Within B2GP-PLYP-D3(BJ)//ωB97X-D3(BJ), the gas-phase dissociative electron attachment e⁻ + GeCl2(OEt) → GeCl2⁻ + OEt (remark: not checked against measurements; a structure keeps a stray imaginary mode) is found to have a 0 K thermochemical threshold energy of 0.34 eV.
the reaction C2H5I(g) + e⁻ → C2H5(g) + I⁻(g) (parent molecule: iodoethane) was studied in r2SCAN-D4//ωB97X-D3(BJ) (remark: not checked against measurements), where its 0 K thermochemical threshold energy equals -0.82 eV.
the gas-phase DEA channel Rh(CO)(NO) + e⁻ → Rh(NO)⁻ + CO was studied in r2SCAN-D4//ωB97X-D3(BJ) (remark: not checked against measurements), where its 0 K thermochemical threshold energy equals 1.27 eV.
the gas-phase ion-pair formation e⁻ + SnMe2(OH)2 → SnMe(OH)2⁺ + CH3⁻ + e⁻ was studied in PBE0-D3(BJ)//ωB97X-D3(BJ) (remark: not checked against measurements), where its 0 K thermochemical threshold energy equals 10.08 eV.